At the GGA-PBEsol level, Ca2IrZn6 [P-3m1] shows a volume of 17.4 Å³/atom.